Simulation summary

Compound & Case & Method & Remark & Nearest surface Ni distance from adsorbate Cl [Å] & Longest intra-adsorbate Cl-Si bond length [Å] & Length of the Si–Si bond in the adsorbed state [Å] \\
\hline
adsorbed Si₂Cl₆ on NiSi(111) (mixed Ni/Si termination, Ni precoverage 7.8 nm⁻²) & A = 1.16 nm² & rev-vdW-DF2 & an adsorbed state may be short-lived & 2.36 & 2.11 & 2.39 \\